DFT results

Formula & Case & Functional & Remark & Result \\
\hline
reaction H2O* + O* → 2 OH* on Ni/Si-terminated NiSi(111) precovered with 13.0 O per nm² & slab cell with a surface area of 1.16 nm² & rev-vdW-DF2 & the layer has a lower arrangement that the search missed; the surface itself rearranges; the layer rearranges into a lower form than its reference; may include a further rebuilding of the surface & O-H distance in the transition state (breaking bond) 1.22 Å; H-O distance in the transition state (forming bond) 1.22 Å; magnitude of the transition state's imaginary frequency (rigid slab) 446 cm-1; net Bader charge on the adsorbate in the transition state -1.65 e \\
H2O* decomposition to OH* + H* over Ru(10-15) in the presence of coadsorbed ethylcyclopentadienyl (EtCp) at 1.8 nm⁻² & slab cell with a surface area of 1.69 nm² & rev-vdW-DF2 & - & O-H distance in the transition state (breaking bond) 1.37 Å; magnitude of the transition state's imaginary frequency (rigid slab) 1062 cm-1; net Bader charge on the adsorbate in the transition state -0.35 e; zero-point correction to the forward barrier -0.18 eV \\